Computed values

Formula; Space group; System; Theory; Result
MgZn3STe2Se; Pmm2; -; r2SCAN; static dielectric constant κ 10
LaHfNi2Ge2; P-3m1; on the lattice of LaTiNi2Ge2; HSE06; near-Fermi-level density of states (DOS, window half-width ≈ 0.2 eV) 0.338 states/eV per atom